Calculated properties

formula; space group; theory; result
TiSe2I2; P-1; r2SCAN+rVV10; "EFG tensor eigenvalue Vzz for Ti 1.49 ×10²¹ V/m²; EFG asymmetry parameter η at the Ti site 0.48; magnitude of the Ti quadrupole coupling constant 8.90 MHz; max. NQR freq. (Ti) 1.86 MHz"
KCuPaS4 (potassium copper protactinium sulfide); #11; r²SCAN; "centroid of the occupied Pa 5f PDOS (EF = 0) -1.96 eV; occupation n_3p per S atom 4.5; centroid of the occupied S 3p PDOS (EF = 0) -3.15 eV"